- Rb2SmTmO4 (space group P2/m, no. 10): r2SCAN ΔE_f -2.94 eV/atom
- YbCoIn5 (space group P4/mmm, no. 123): r2SCAN G-modulus 38.6 GPa, Young's modulus of elasticity 96.6 GPa, Poisson's ratio 0.25, D_calc 8.68 g/cc, bulk modulus 64.9 GPa, universal anisotropy index A^U 0.06
- Rb2CrH5 (space group P4/mmm): r2SCAN elastic stiffness constant C11 41.2 GPa, elastic stiffness constant C12 3.9 GPa, elastic stiffness constant C13 9.8 GPa, elastic stiffness constant C33 59.0 GPa, elastic stiffness constant C44 15.9 GPa, elastic stiffness constant C66 6.4 GPa
- Ba2CaGa3Sn4 (space group P-4m2, no. 115): r2SCAN ΔE_f -0.48 eV/atom
- C9H8N4 (space group P21): r²SCAN+rVV10 ΔE_hull 244 meV per atom, energy of cohesion 5.06 eV/atom, D_calc 1.45 g/cc
- Mg3RuPd2Ga3 (space group P-62m): r2SCAN reflectance at 450 nm 55 %, reflectance at 550 nm 57 %, reflectance at 633 nm 61 %, reflectance at 650 nm 62 %
- CdIn2Se2S2 (space group C2, no. 5): r²SCAN+rVV10 m_e* (8° from [100]) 0.16 mₑ, electron effective mass m_e* at 8° from the (001) normal 0.19 mₑ, effective electron mass in the b direction 0.21 mₑ
- LaNi2Ge (space group R-3m): r2SCAN absolute value of eQV_zz/h at the nickel nucleus 15.3 MHz, highest zero-field quadrupole resonance frequency of the Ni nuclei 7.63 MHz, main component V_zz of the EFG tensor at Ge 7.88 ×10²¹ V/m², germanium electric field gradient (EFG) asymmetry parameter 0.00, absolute value of eQV_zz/h at the germanium nucleus 37.3 MHz, highest zero-field quadrupole resonance frequency of the Ge nuclei 6.22 MHz
- C11H12FIN4O3 (space group P1, no. 1): r²SCAN+rVV10 electron band mass 2.10 mₑ
- KNaBi2Cl8 (space group P2/m, no. 10): r²SCAN shifted to the HSE06 gap+SOC n (λ = 589 nm, E at 35° to a) 1.95, refractive index for 589 nm light polarised parallel to the b-axis 2.08, index of refraction at 589 nm for light polarized 38° from the c-axis 2.13
- Sr4CoNbO8 (space group Cmmm, no. 65): r²SCAN+U shifted to the HSE06 gap refractive index along the a axis at 589 nm 2.11, refractive index for 589 nm light polarised parallel to the b-axis 2.12, c-axis refractive index at 589 nm 2.11
- MgSb4Se7 (space group C2/m, no. 12): r2SCAN bandgap (r2SCAN, SOC not included) 0.55 eV
- Ra3Sc2UO9 (space group P-3m1, no. 164): r2SCAN average Ra Bader charge 1.61 e, average Sc Bader charge 2.08 e, average U Bader charge 2.90 e, average O Bader charge -1.32 e
- C32H30O8S2 (space group P-1): r²SCAN+rVV10 hole effective mass along the a axis 2.1 mₑ
- LaAu11Al (space group C2/m, no. 12): r2SCAN product of resistivity and electron mean free path along the least favourable axis 24.5 ×10⁻¹⁶ Ω m²
- BaUTiO6 (space group P2_1/c, no. 14): r2SCAN Pugh's ratio B/G 2.40, v_l 4.40 km/s, shear-wave speed c_s 2.28 km/s, v_m 2.55 km/s, Debye temperature 305 K, minimum lattice thermal conductivity 0.80 W m-1 K-1